DFT results

With DFT-r2SCAN, we obtain for BaLaRu2Ge2 in P4mm a minimum Ru–Ge interatomic distance of 2.50 Å, a minimum La–Ru interatomic distance of 3.00 Å and a minimum Ba–Ge interatomic distance of 3.39 Å.